Calculated properties

## Y₂AgS (Cmcm, orthorhombic), neutral missing Ag atom
r2SCAN meta-GGA results
M_tot(with vacancy) − M_tot(pristine): 0.00 μ_B

## PdZnIn (Pnma, orthorhombic), neutral missing Zn atom
r2SCAN meta-GGA results
M_tot(with vacancy) − M_tot(pristine): 0.00 μ_B

## spinel ZnGa₂O₄, neutral missing O atom
r2SCAN meta-GGA results
M_tot(with vacancy) − M_tot(pristine): 0.00 μ_B

## Ca₃Ag₃Zn₈ (Immm, orthorhombic), neutral missing Zn atom
r2SCAN+rVV10 results
M_tot(with vacancy) − M_tot(pristine): 0.00 μ_B

## TiN, neutral missing N atom
DFT (PBEsol) results
M_tot(with vacancy) − M_tot(pristine): 0.00 μ_B

## alarsite (AlAsO₄), neutral missing O atom
r2SCAN+rVV10 results
M_tot(with vacancy) − M_tot(pristine): 0.00 μ_B

## LiAu₅Zn₂ (Pbam, orthorhombic), neutral missing Zn atom
r2SCAN meta-GGA results
M_tot(with vacancy) − M_tot(pristine): 0.00 μ_B

## Y₅Ir₃ (P4/ncc, tetragonal), neutral missing Ir atom
r2SCAN meta-GGA results
M_tot(with vacancy) − M_tot(pristine): 0.00 μ_B

## NiAs-type MgTe (P63/mmc), neutral Mg vacancy
r2SCAN+rVV10 results
M_tot(with vacancy) − M_tot(pristine): 0.00 μ_B

## columbite-type ZnV₂O₆, neutral missing vanadium atom
r2SCAN+U results
M_tot(with vacancy) − M_tot(pristine): 1 μ_B

## SrSnO₃ (R3̄, rhombohedral), neutral missing Sn atom
r2SCAN meta-GGA results
M_tot(with vacancy) − M_tot(pristine): 2 μ_B

## LaPt₂Zn₄ (P4₂/mnm, tetragonal), neutral missing Zn atom
r2SCAN meta-GGA results
M_tot(with vacancy) − M_tot(pristine): 0.00 μ_B

## YBi12O20 (I23), neutral O vacancy
r2SCAN meta-GGA results
M_tot(with vacancy) − M_tot(pristine): 0.00 μ_B

## K₂Mg₂Si₂O₇ (P3̄1m, trigonal), neutral missing Si atom
r2SCAN meta-GGA results
M_tot(with vacancy) − M_tot(pristine): 0.00 μ_B

## Sr₄Ag₃In (Pmm2, orthorhombic), neutral missing Sr atom
r2SCAN meta-GGA results
M_tot(with vacancy) − M_tot(pristine): 0.00 μ_B

## wallisite (TlPbCuAs₂S₅), neutral missing S atom
r2SCAN meta-GGA results
M_tot(with vacancy) − M_tot(pristine): 0.00 μ_B

## Y₂FeCrO₆ (P2₁/c, monoclinic), neutral missing O atom
r2SCAN+U results
M_tot(with vacancy) − M_tot(pristine): 0.00 μ_B

## La2GaTe (Cmcm), neutral Te vacancy
r2SCAN+rVV10 results
M_tot(with vacancy) − M_tot(pristine): 0.75 μ_B

## PbInTe₂ (R3̄m, rhombohedral), neutral missing In atom
r2SCAN+rVV10 results
M_tot(with vacancy) − M_tot(pristine): 0.00 μ_B

## A-site-ordered perovskite SrCu₃Ru₄O₁₂, neutral missing O atom
r2SCAN meta-GGA results
M_tot(with vacancy) − M_tot(pristine): 0.01 μ_B

## YAsS (Pnma, orthorhombic), neutral missing S atom
r2SCAN meta-GGA results
M_tot(with vacancy) − M_tot(pristine): 0.00 μ_B

## La₅Mo₂O₁₂ (C2/m, monoclinic), neutral missing O atom
r2SCAN meta-GGA results
M_tot(with vacancy) − M_tot(pristine): 0.00 μ_B

## TaNbO₅ (Pnma, orthorhombic), neutral missing O atom
r2SCAN meta-GGA results
remark: unsure
M_tot(with vacancy) − M_tot(pristine): 0.00 μ_B

## ordered Mg₀.₅Cd₀.₅Te₀.₇₅Se₀.₂₅ (C2, monoclinic), neutral missing Cd atom
r2SCAN+rVV10 results
M_tot(with vacancy) − M_tot(pristine): 0.00 μ_B

## SrPd₂Sb₂ (P4/nmm, tetragonal), neutral missing Sb atom
r2SCAN meta-GGA results
M_tot(with vacancy) − M_tot(pristine): 0.00 μ_B

## Sr₃Ga₂O₆ (P2₁, monoclinic), neutral missing O atom
r2SCAN meta-GGA results
M_tot(with vacancy) − M_tot(pristine): 0.00 μ_B

## Ca₃PdN (Pnma, orthorhombic), neutral missing N atom
r2SCAN meta-GGA results
M_tot(with vacancy) − M_tot(pristine): 0.05 μ_B

## MgPt₇ (Fm3̄m, cubic), neutral missing Pt atom
r2SCAN meta-GGA results
M_tot(with vacancy) − M_tot(pristine): 0.00 μ_B

## Zn₂GeTe₄ (I4̄2m, tetragonal), neutral missing Ge atom
r2SCAN+rVV10 results
M_tot(with vacancy) − M_tot(pristine): 0.00 μ_B

## Y₂IrGa₈ (P4/mmm, tetragonal), neutral missing Y atom
r2SCAN meta-GGA results
M_tot(with vacancy) − M_tot(pristine): 0.00 μ_B

## Ca3SbBr3 (Pm-3m), neutral Br vacancy
r2SCAN+rVV10 results
M_tot(with vacancy) − M_tot(pristine): 1 μ_B

## Cu₃AsTe₄ (I4̄2m, tetragonal), neutral missing Te atom
r2SCAN+rVV10 results
M_tot(with vacancy) − M_tot(pristine): 0.00 μ_B